Relaxed structures from a DFT study of As on Ga's site near the interface of Al2O3 on In0.5Ga0.5As(110)

They can include metastable forms and reference structures, such as a clean host or a free molecule. Learned potentials proposed many of the starting structures, and made any amorphous part.

A periodic cell (Al60As55Ga29H4In24O90, charge -2), relaxed in r2SCAN:
262
Lattice="11.849 0 0 0 12.4576 0 0.4713 -0.3127 30.4117" pbc="T T T"
As 1.642 4.153 0.099
As 7.323 8.264 0.13
As 1.621 8.274 0.153
As 1.643 0.025 0.278
As 7.825 4.173 0.429
Ga 3.082 6.227 0.453
Ga 9.052 1.917 0.661
Ga 8.879 6.484 0.657
Ga 8.889 10.043 0.656
Ga 2.773 2.139 0.835
Ga 2.739 10.332 0.79
As 7.685 12.304 0.753
H 8.502 12.299 2.032
In 0.209 4.157 2.329
In 6.042 8.242 2.442
In 0.274 8.255 2.431
In 6.11 4.203 2.483
As 4.422 6.191 2.54
As 10.426 6.234 2.543
As 10.423 10.27 2.522
In 0.159 12.381 2.467
As 10.479 2.052 2.625
As 4.442 2.167 2.597
As 4.393 10.294 2.587
In 5.821 -0.012 2.682
As 1.674 4.14 4.547
Ga 8.968 10.377 4.516
As 1.732 -0.038 4.584
Ga 8.988 2.038 4.649
As 7.642 4.13 4.611
Ga 3.112 6.166 4.622
Ga 9.02 6.209 4.631
As 1.743 8.222 4.607
As 7.624 8.277 4.551
As 7.562 -0.014 4.651
Ga 3.049 2.071 4.675
Ga 3.06 10.317 4.687
As 10.402 10.383 6.446
In 0.104 -0.004 6.647
In 11.926 4.117 6.647
As 4.422 2.023 6.737
As 10.325 2.041 6.727
In 6.028 4.098 6.714
As 4.441 6.183 6.697
As 10.339 6.192 6.715
In 6.035 8.275 6.664
In 11.913 8.291 6.652
As 4.472 10.38 6.71
In 6.114 0.002 6.884
As 1.67 8.28 8.745
As 1.674 -0.05 8.764
Ga 8.887 1.909 8.799
Ga 3.033 2.047 8.806
As 7.618 4.012 8.795
As 1.666 4.122 8.758
Ga 8.955 6.062 8.792
Ga 3.042 6.205 8.751
As 7.593 8.077 8.776
As 9.565 9.599 8.784
Ga 3.07 10.33 8.753
As 7.806 12.192 8.83
In 6.091 0.028 10.764
As 4.427 6.179 10.809
In 11.901 8.282 10.833
As 4.477 10.383 10.783
In 11.942 -0.013 10.872
As 4.397 2.023 10.897
As 10.32 2.044 10.862
In 6.007 4.09 10.863
In 11.945 4.097 10.878
As 10.339 6.167 10.871
In 6.011 8.268 10.858
As 10.383 10.37 11.102
Ga 3.146 10.324 12.845
As 1.75 -0.078 12.928
Ga 8.954 2.036 12.94
As 1.744 4.097 12.947
Ga 3.086 6.175 12.868
Ga 8.969 6.178 12.937
As 1.751 8.254 12.874
As 7.509 0.033 13.012
Ga 3.093 2.004 13.01
As 7.572 4.12 12.996
As 7.591 8.25 12.964
Ga 8.848 10.414 12.97
In 11.833 -0.113 14.853
As 10.44 2.059 14.939
In 11.946 8.347 14.909
As 10.235 10.3 14.941
As 4.554 10.406 14.881
In 12.027 4.115 15.028
As 4.356 6.167 14.985
As 10.42 6.191 14.979
In 5.974 8.223 15.039
In 5.973 4.094 15.109
As 4.426 2.008 15.168
In 6.213 0.014 15.33
Ga 2.596 6.466 16.691
Ga 3.001 10.317 16.743
As 1.575 -0.086 16.943
Ga 2.786 2.025 17.019
As 7.903 3.877 16.969
Ga 9.014 6.059 16.985
Ga 8.909 10.286 16.983
Ga 9.517 1.846 17.219
As 7.552 8.073 17.181
As 1.358 8.489 17.15
As 1.482 4.258 17.334
As 7.805 0.026 17.473
H 3.954 10.431 18.009
H 7.195 3.975 18.307
O 3.582 6.627 18.332
O 10.343 9.952 18.319
O 10.772 2.758 18.438
O 3.413 1.425 18.913
O 9.979 5.513 18.859
Al 11.313 4.368 19.037
O 10.454 0.423 19.117
O 4.988 4.045 19.139
Al 11.005 11.305 19.224
Al 2.115 0.124 19.293
Al 3.788 5.26 19.394
Al 3.875 7.826 19.581
Al 7.053 8.414 19.62
O 5.173 9.006 19.588
O 8.062 9.843 19.702
Al 9.755 9.07 19.751
O 0.812 11.149 19.755
O 8.778 7.631 19.9
Al 11.164 1.778 19.958
Al 4.036 2.658 19.998
O 6.285 11.535 20.078
O 2.794 4.053 20.245
O 1.114 1.34 20.279
Al 9.02 5.994 20.258
Al 4.869 10.592 20.336
O 3.219 11.272 20.278
O 5.948 2.278 20.421
Al 6.254 3.995 20.389
O 2.325 8.355 20.371
O 7.36 5.365 20.549
O 0.762 5.704 20.453
O 4.532 6.471 20.524
Al 1.914 10.093 20.56
O 10.965 3.581 20.719
O 11.304 8.509 20.695
Al 6.333 0.651 20.753
O 10.08 10.701 20.794
Al 8.125 11.174 20.773
Al 0.821 7.382 20.923
O 8.059 0.499 21.127
O 6.703 7.923 21.398
Al 1.681 4.594 21.504
Al 5.947 6.295 21.609
O 10.69 1.188 21.719
O 3.562 2.121 21.689
Al 1.868 1.763 21.804
O 5.457 4.473 21.922
O 9.854 5.9 21.879
Al 11.198 9.923 21.99
O 5.263 0.391 22.081
O 4.988 10.162 22.113
Al 9.027 1.385 22.241
Al 10.249 4.167 22.239
O 1.207 9.941 22.174
O 7.772 10.456 22.402
O 1.153 3.178 22.536
O 8.767 3.122 22.608
Al 6.466 9.231 22.552
O 2.642 5.412 22.738
O 0.593 7.074 22.74
O 1.434 0.475 22.973
Al 4.841 1.951 23.002
Al 10.65 7.128 23.007
Al 11.487 0.4 23.077
O 5.211 6.57 23.182
O 10.432 8.855 23.195
Al 4.773 11.586 23.242
Al 4.34 5.003 23.349
O 11.054 11.219 23.311
O 8.957 0.413 23.722
O 11.15 4.353 23.737
Al 1.985 9.641 23.734
O 2.913 8.16 23.841
O 6.472 1.945 23.891
Al 1.981 6.598 23.93
Al 7.972 11.361 23.951
Al 7.618 3.28 24.108
O 4.295 3.394 24.061
O 3.224 10.876 24.149
O 4.111 0.711 24.166
O 6.148 8.716 24.189
O 6.275 11.666 24.192
Al 0.491 2.969 24.325
O 11.205 1.53 24.395
Al 4.545 7.626 24.419
Al 2.366 0.539 24.502
O 6.949 4.738 24.645
O 10.143 6.681 24.625
Al 10.729 10.014 24.607
O 3.616 6.006 24.925
O 0.711 9.654 24.92
O 2.086 2.215 24.967
O 8.873 10.248 24.959
Al 9.521 1.255 25.241
Al 6.019 0.642 25.281
O 8.842 2.9 25.349
Al 11.254 5.308 25.278
O 0.923 6.376 25.4
Al 3.709 2.773 25.597
O 12.119 3.819 25.883
Al 6.569 8.497 25.908
O 7.737 0.453 25.965
Al 3.347 11.019 25.993
O 2.07 -0.218 26.057
O 7.537 6.996 26.066
O 4.839 8.157 26.141
Al 9.289 7.008 26.154
O 5.047 1.797 26.34
Al 6.87 5.295 26.278
O 4.961 11.456 26.306
O 10.788 10.313 26.371
Al 3.795 5.591 26.658
O 3.006 3.97 26.757
O 10.207 5.622 26.767
O 2.544 9.693 26.828
Al 0.672 9.936 26.773
Al 8.999 10.086 26.787
O 10.1 1.402 26.89
O 7.153 9.807 26.929
O 5.393 5.41 27.07
Al 1.197 6.808 27.146
Al 9.008 3.043 27.155
Al 1.339 3.656 27.306
O 9.467 8.354 27.265
O 2.915 6.948 27.436
O 7.76 4.308 27.473
Al 3.753 8.552 27.537
O 12.162 8.266 27.566
Al 7.946 0.339 27.734
Al 5.78 10.73 27.7
O 0.963 1.947 27.827
Al 1.782 0.293 27.872
O 0.748 5.273 27.956
O 0.522 11.424 27.958
O 9.091 11.459 27.966
Al 4.995 1.216 28.091
O 3.436 0.538 28.218
O 6.306 -0.124 28.299
Al 11.105 1.833 28.256
O 8.05 1.993 28.267
O 10.428 3.489 28.314
Al 10.864 5.197 28.366
O 4.757 9.581 28.485
Al 10.68 8.24 28.607
Al 10.743 11.465 28.775
Al 6.974 3.333 28.86
O 5.447 2.587 29.02
O 10.521 6.606 29.341
O 10.584 9.798 29.445
O 10.725 0.672 29.494
H 4.61 5.918 29.701

A periodic cell (Al60As55Ga29H4In24O90), relaxed in r2SCAN:
262
Lattice="11.849 0 0 0 12.4576 0 0.4713 -0.3127 30.4117" pbc="T T T"
As 1.67 4.14 0.111
As 1.643 8.247 0.158
As 7.352 8.264 0.161
As 1.652 -0.001 0.287
As 7.831 4.152 0.421
Ga 3.11 6.207 0.46
Ga 9.071 1.903 0.643
Ga 8.897 6.467 0.655
Ga 8.928 10.034 0.7
Ga 2.789 2.115 0.834
Ga 2.754 10.313 0.783
As 7.72 12.288 0.784
H 8.534 12.294 2.063
In 0.227 4.14 2.318
In 0.287 8.233 2.411
In 6.137 4.179 2.482
As 10.447 6.214 2.542
In 6.066 8.223 2.457
In 0.182 12.37 2.471
As 10.495 2.039 2.616
As 4.474 2.138 2.601
As 4.45 6.171 2.554
As 4.418 10.271 2.585
As 10.455 10.253 2.592
In 5.852 12.414 2.691
As 1.686 4.129 4.543
As 1.761 -0.042 4.588
Ga 9.015 2.03 4.641
As 7.675 4.116 4.61
Ga 3.134 6.148 4.625
Ga 9.05 6.193 4.622
As 1.768 8.219 4.584
As 7.648 8.249 4.573
Ga 9.012 10.322 4.604
As 7.619 -0.048 4.66
Ga 3.071 2.077 4.662
Ga 3.088 10.314 4.672
In 0.154 8.225 6.638
As 10.465 10.334 6.581
In 0.163 -0.02 6.661
As 4.433 2.049 6.732
As 10.372 2.02 6.714
In 0.118 4.102 6.65
In 6.069 4.103 6.702
As 4.448 6.159 6.706
As 10.375 6.178 6.711
In 6.054 8.224 6.669
As 4.48 10.326 6.711
In 6.039 -0.02 6.756
As 1.71 8.26 8.749
As 1.721 -0.047 8.77
Ga 3.066 2.047 8.812
Ga 9.023 2.069 8.809
As 1.687 4.107 8.765
As 7.646 4.099 8.801
Ga 9.023 6.133 8.801
Ga 3.068 6.174 8.761
As 7.609 8.134 8.78
Ga 3.088 10.33 8.754
As 8.997 10.353 8.761
As 7.573 0.104 8.86
As 4.432 6.157 10.819
As 4.482 10.328 10.785
In 5.998 0.001 10.946
In 11.993 -0.021 10.868
As 10.365 2.035 10.896
As 4.403 2.055 10.914
In 6.047 4.096 10.888
In 11.982 4.095 10.89
As 10.376 6.17 10.886
In 6.03 8.218 10.864
In 11.985 8.243 10.852
As 10.402 10.342 10.923
As 1.768 -0.08 12.935
Ga 3.1 6.165 12.881
As 1.758 8.258 12.907
Ga 3.16 10.322 12.855
Ga 8.893 10.359 12.884
As 7.581 -0.001 13.024
Ga 3.1 2.021 13.031
Ga 8.981 2.039 12.974
As 1.744 4.099 12.969
As 7.602 4.114 13.009
Ga 8.997 6.172 12.96
As 7.61 8.228 12.954
In 11.853 -0.11 14.867
In 11.943 8.332 14.941
As 10.259 10.296 14.877
As 4.575 10.394 14.869
As 10.447 2.046 14.983
As 4.38 6.163 14.984
As 10.427 6.18 15.001
In 6 8.216 15.046
In 6.008 4.089 15.132
In 12.028 4.104 15.057
As 4.452 2.006 15.162
In 6.227 0 15.322
Ga 2.615 6.46 16.692
Ga 3.025 10.323 16.736
As 1.608 -0.084 16.926
Ga 8.912 10.272 16.939
Ga 2.8 2.036 17.023
As 7.923 3.842 16.989
Ga 9.017 6.032 17.013
As 1.386 8.494 17.147
As 7.568 8.067 17.174
Ga 9.586 1.776 17.309
As 1.501 4.265 17.33
As 7.804 -0.011 17.454
H 3.993 10.446 17.982
H 7.154 3.993 18.285
O 3.588 6.633 18.331
O 10.329 9.979 18.29
O 10.812 2.812 18.456
O 3.403 1.44 18.903
O 9.977 5.538 18.86
O 10.467 0.476 19.038
O 4.981 4.054 19.142
Al 11.342 4.428 19.093
Al 10.981 11.335 19.206
Al 2.104 0.133 19.29
Al 3.789 5.273 19.403
Al 3.862 7.836 19.585
Al 7.037 8.43 19.619
O 5.161 9.016 19.581
Al 9.739 9.09 19.725
O 8.046 9.86 19.685
O 0.789 11.171 19.734
O 8.761 7.649 19.882
Al 11.169 1.812 19.964
Al 4.024 2.671 19.997
O 6.265 11.55 20.073
O 2.776 4.071 20.239
O 1.108 1.353 20.276
Al 9 6.015 20.257
Al 4.852 10.601 20.334
O 3.197 11.27 20.254
O 5.936 2.285 20.418
Al 6.243 4.002 20.399
O 0.712 5.692 20.418
O 2.296 8.356 20.355
O 7.347 5.374 20.54
O 4.518 6.486 20.53
Al 1.882 10.099 20.54
O 10.948 3.595 20.743
O 11.285 8.53 20.667
Al 6.313 0.66 20.763
O 10.067 10.733 20.765
Al 8.096 11.184 20.767
Al 0.786 7.384 20.901
O 8.044 0.511 21.11
O 6.692 7.934 21.394
Al 1.659 4.601 21.502
Al 5.936 6.307 21.613
O 10.67 1.179 21.692
O 3.549 2.133 21.683
Al 1.859 1.772 21.805
O 5.445 4.485 21.924
O 9.827 5.918 21.877
Al 11.174 9.941 21.976
O 5.24 0.398 22.084
O 4.97 10.17 22.108
Al 9.011 1.392 22.234
Al 10.214 4.185 22.249
O 1.183 9.955 22.157
O 7.755 10.468 22.397
O 1.14 3.187 22.534
O 8.745 3.127 22.608
Al 6.45 9.24 22.551
O 2.621 5.428 22.724
O 0.567 7.071 22.715
O 1.418 0.484 22.968
Al 4.822 1.96 23.004
Al 10.626 7.14 23.006
Al 11.47 0.408 23.064
O 5.195 6.582 23.182
O 10.414 8.868 23.179
Al 4.754 11.59 23.243
Al 4.321 5.016 23.347
O 11.03 11.229 23.301
O 8.935 0.422 23.716
O 11.131 4.372 23.733
Al 1.961 9.653 23.719
O 2.889 8.171 23.831
O 6.451 1.952 23.894
Al 1.959 6.609 23.921
Al 7.952 11.369 23.951
Al 7.596 3.287 24.111
O 4.273 3.404 24.057
O 3.203 10.883 24.141
O 4.091 0.722 24.17
O 6.13 8.728 24.186
O 6.253 11.67 24.195
Al 0.469 2.981 24.316
O 11.181 1.544 24.376
Al 4.523 7.64 24.412
Al 2.346 0.55 24.498
O 6.931 4.746 24.649
O 10.124 6.701 24.628
Al 10.71 10.024 24.6
O 3.593 6.017 24.918
O 0.69 9.666 24.913
O 2.062 2.224 24.971
O 8.855 10.254 24.959
Al 9.504 1.262 25.233
Al 6.001 0.652 25.279
O 8.822 2.905 25.349
Al 11.232 5.324 25.273
O 0.903 6.389 25.395
Al 3.693 2.779 25.593
O 12.092 3.83 25.875
Al 6.55 8.506 25.904
O 7.719 0.454 25.965
Al 3.325 11.016 25.981
O 2.053 -0.213 26.051
O 7.52 7.007 26.071
O 4.817 8.171 26.135
Al 9.27 7.024 26.159
O 5.027 1.802 26.346
Al 6.851 5.305 26.281
O 4.933 11.461 26.315
O 10.769 10.317 26.372
Al 3.779 5.601 26.65
O 2.991 3.979 26.751
O 10.192 5.638 26.767
O 2.519 9.7 26.83
Al 0.652 9.942 26.769
Al 8.979 10.093 26.788
O 10.086 1.403 26.884
O 7.132 9.814 26.932
O 5.374 5.424 27.074
Al 1.181 6.814 27.143
Al 8.986 3.045 27.153
Al 1.323 3.663 27.279
O 9.448 8.364 27.284
O 2.898 6.954 27.438
O 7.736 4.307 27.479
Al 3.734 8.558 27.531
O 12.147 8.272 27.578
Al 7.922 0.336 27.731
Al 5.756 10.731 27.703
Al 1.763 0.31 27.837
O 0.945 1.963 27.826
O 0.738 5.272 27.955
O 0.498 11.448 27.962
O 9.074 11.461 27.98
Al 4.971 1.215 28.092
O 3.403 0.559 28.238
Al 11.087 1.845 28.244
O 6.284 -0.124 28.306
O 8.036 1.989 28.269
O 10.406 3.496 28.315
Al 10.853 5.201 28.357
O 4.733 9.582 28.495
Al 10.665 8.247 28.617
Al 10.724 11.474 28.782
Al 6.953 3.326 28.854
O 5.431 2.577 29.039
O 10.513 6.602 29.353
O 10.7 0.699 29.505
O 10.583 9.806 29.478
H 4.653 5.904 29.725

A periodic cell (Al60As55Ga29H4In24O90, charge +1, net moment 1 μB), relaxed in r2SCAN:
262
Lattice="11.849 0 0 0 12.4576 0 0.4713 -0.3127 30.4117" pbc="T T T"
As 1.669 4.134 0.121
As 1.636 8.232 0.169
As 7.358 8.267 0.171
As 1.646 12.443 0.295
As 7.822 4.148 0.42
Ga 3.106 6.196 0.469
Ga 9.075 1.906 0.63
Ga 8.896 6.46 0.649
Ga 8.934 10.034 0.717
Ga 2.785 2.104 0.83
Ga 2.746 10.3 0.779
As 7.735 12.285 0.799
H 8.549 12.305 2.077
In 0.239 4.132 2.328
In 0.285 8.22 2.415
In 6.133 4.171 2.48
As 10.45 6.2 2.541
In 6.061 8.216 2.45
In 0.184 12.363 2.474
As 10.5 2.034 2.612
As 4.471 2.126 2.605
As 4.447 6.166 2.567
As 10.461 10.246 2.628
As 4.412 10.262 2.587
In 5.848 12.402 2.676
Ga 9.023 2.026 4.626
As 1.707 4.12 4.556
As 7.68 4.107 4.606
Ga 3.143 6.15 4.64
Ga 9.057 6.179 4.612
As 1.76 8.219 4.597
As 7.65 8.234 4.568
Ga 8.983 10.316 4.616
As 1.75 12.401 4.603
Ga 3.083 2.061 4.671
Ga 3.084 10.309 4.668
As 7.618 12.408 4.654
In 6.058 8.232 6.648
As 10.443 10.329 6.638
In 0.172 -0.009 6.688
In 6.046 -0.044 6.739
As 4.456 2.037 6.742
As 10.382 2.022 6.705
In 0.143 4.094 6.655
In 6.087 4.093 6.696
As 4.472 6.151 6.719
As 10.383 6.161 6.705
In 0.161 8.201 6.663
As 4.477 10.319 6.707
As 1.744 -0.053 8.776
Ga 3.09 2.041 8.815
Ga 9.072 2.065 8.81
As 1.707 4.097 8.771
As 7.654 4.087 8.805
Ga 9.067 6.12 8.804
Ga 3.091 6.16 8.766
As 1.732 8.246 8.752
As 7.629 8.152 8.777
Ga 3.099 10.32 8.753
As 9.01 10.335 8.762
As 7.614 0.051 8.851
As 4.46 6.147 10.813
In 12.002 8.218 10.842
As 4.481 10.316 10.786
In 12.007 -0.014 10.858
As 4.434 2.036 10.904
As 10.377 2.032 10.908
In 6.069 4.084 10.904
In 12.006 4.085 10.896
As 10.389 6.154 10.896
In 6.039 8.224 10.888
As 10.392 10.331 10.877
In 6.014 -0.034 10.961
As 1.766 -0.093 12.931
Ga 3.118 6.164 12.878
As 1.76 8.252 12.904
Ga 3.161 10.315 12.86
Ga 8.874 10.35 12.881
As 7.589 -0.004 13.031
Ga 3.118 2.006 13.026
Ga 8.993 2.034 12.995
As 1.768 4.088 12.965
As 7.613 4.106 13.022
Ga 9.008 6.159 12.975
As 7.617 8.215 12.963
As 10.273 10.287 14.848
In 11.858 -0.113 14.875
In 11.945 8.315 14.941
As 4.575 10.387 14.866
As 10.455 2.04 14.999
As 4.384 6.16 14.985
As 10.434 6.164 15.007
In 6.014 4.085 15.147
In 12.043 4.093 15.056
In 6 8.212 15.058
As 4.453 2.003 15.16
In 6.218 -0.006 15.327
Ga 2.615 6.458 16.694
Ga 3.022 10.319 16.734
As 1.617 -0.084 16.92
Ga 8.911 10.261 16.923
Ga 2.798 2.042 17.027
As 7.928 3.823 16.997
Ga 9.017 6.016 17.025
As 1.383 8.494 17.141
As 7.574 8.061 17.171
Ga 9.617 1.742 17.345
As 1.503 4.268 17.327
As 7.806 -0.028 17.439
H 3.996 10.438 17.973
H 7.146 3.993 18.284
O 3.584 6.639 18.331
O 10.322 9.989 18.278
O 10.828 2.827 18.461
O 3.394 1.448 18.898
O 9.971 5.545 18.859
O 10.467 0.495 19.012
O 4.975 4.06 19.14
Al 11.343 4.446 19.111
Al 10.97 11.345 19.199
Al 2.098 0.137 19.291
Al 3.787 5.28 19.407
Al 3.854 7.842 19.587
Al 7.03 8.437 19.619
O 5.155 9.022 19.577
Al 9.731 9.098 19.717
O 8.039 9.868 19.679
O 0.779 11.182 19.725
O 8.753 7.656 19.872
Al 11.167 1.825 19.971
Al 4.017 2.678 19.996
O 6.256 11.559 20.068
O 2.767 4.079 20.235
O 3.188 11.272 20.243
O 1.102 1.358 20.276
Al 8.99 6.023 20.257
O 2.283 8.36 20.346
Al 4.845 10.607 20.333
O 5.926 2.289 20.414
Al 6.237 4.006 20.4
O 0.694 5.691 20.409
O 7.339 5.38 20.537
O 4.51 6.494 20.532
Al 1.869 10.104 20.535
O 10.932 3.602 20.749
O 11.275 8.539 20.658
Al 6.302 0.666 20.767
O 10.06 10.747 20.754
Al 8.084 11.19 20.765
Al 0.773 7.388 20.897
O 8.036 0.517 21.105
O 6.687 7.939 21.391
Al 1.65 4.606 21.501
Al 5.929 6.312 21.614
O 10.658 1.177 21.684
O 3.541 2.139 21.68
Al 1.851 1.778 21.806
O 5.438 4.49 21.923
O 9.814 5.927 21.876
Al 11.162 9.948 21.972
O 5.229 0.401 22.084
O 4.962 10.174 22.104
Al 9 1.397 22.233
O 1.172 9.962 22.151
Al 10.195 4.194 22.253
O 7.745 10.475 22.394
O 1.129 3.193 22.531
Al 6.441 9.245 22.549
O 8.731 3.131 22.61
O 2.612 5.435 22.721
O 0.555 7.073 22.708
O 1.407 0.489 22.966
Al 4.811 1.964 23.005
Al 10.614 7.146 23.007
Al 11.459 0.413 23.061
O 5.187 6.587 23.181
O 10.403 8.875 23.174
Al 4.743 11.593 23.242
Al 4.313 5.021 23.346
O 11.018 11.234 23.299
O 8.923 0.426 23.715
O 11.119 4.381 23.731
Al 1.948 9.657 23.715
O 2.877 8.175 23.826
O 6.438 1.954 23.897
Al 1.949 6.614 23.918
Al 7.94 11.373 23.952
Al 7.582 3.291 24.114
O 4.262 3.409 24.055
O 3.193 10.884 24.138
O 4.079 0.726 24.169
O 6.12 8.733 24.184
O 6.24 11.672 24.197
Al 0.455 2.988 24.312
O 11.168 1.551 24.37
Al 4.513 7.647 24.408
Al 2.335 0.559 24.495
O 10.114 6.712 24.63
Al 10.698 10.028 24.598
O 6.915 4.749 24.654
O 3.584 6.023 24.917
O 0.679 9.671 24.911
O 2.049 2.231 24.971
O 8.845 10.257 24.959
Al 9.493 1.267 25.232
Al 5.989 0.653 25.281
Al 11.219 5.332 25.271
O 8.809 2.909 25.351
O 0.893 6.394 25.394
Al 3.683 2.785 25.591
O 12.075 3.836 25.871
Al 6.54 8.511 25.902
O 2.044 -0.208 26.047
O 7.707 0.455 25.967
Al 3.315 11.017 25.974
O 7.51 7.013 26.073
O 4.806 8.179 26.132
Al 9.26 7.032 26.162
O 5.011 1.802 26.35
Al 6.839 5.311 26.285
O 4.918 11.466 26.319
O 10.758 10.32 26.374
Al 3.77 5.608 26.648
O 2.982 3.985 26.749
O 10.182 5.646 26.769
O 2.507 9.704 26.828
Al 0.641 9.945 26.767
Al 8.967 10.097 26.789
O 10.077 1.405 26.883
O 7.12 9.818 26.934
O 5.363 5.431 27.082
Al 1.172 6.817 27.142
Al 8.972 3.047 27.154
Al 1.312 3.668 27.265
O 9.437 8.37 27.293
O 2.888 6.959 27.441
O 7.722 4.308 27.482
Al 3.724 8.563 27.525
O 12.138 8.275 27.584
Al 7.908 0.336 27.732
Al 5.742 10.732 27.705
Al 1.751 0.318 27.82
O 0.936 1.972 27.823
O 0.731 5.273 27.956
O 0.489 11.457 27.962
O 9.064 11.463 27.988
Al 4.955 1.214 28.095
Al 11.078 1.851 28.239
O 6.271 -0.124 28.312
O 3.383 0.564 28.254
O 8.025 1.989 28.273
O 10.392 3.5 28.317
Al 10.845 5.204 28.353
O 4.718 9.583 28.5
Al 10.656 8.251 28.622
Al 10.715 11.478 28.783
Al 6.938 3.324 28.851
O 5.417 2.573 29.048
O 10.505 6.602 29.358
O 10.691 0.708 29.507
O 10.581 9.81 29.495
H 4.661 5.897 29.746
